1. TiTaRe₂Mo₄ (R3̄m): r2SCAN bulk resistivity at room temperature 6.5 μΩ cm
2. MgScRh₄ (F4̄3m), constrained to the MgLaRh₄ lattice: PBEsol bulk resistivity at room temperature 48.7 μΩ cm
3. BaSn₃Pd (I4mm): r2SCAN bulk resistivity at room temperature 20.0 μΩ cm
4. Pt₃Pd (Cmmm): r2SCAN bulk resistivity at room temperature 11.2 μΩ cm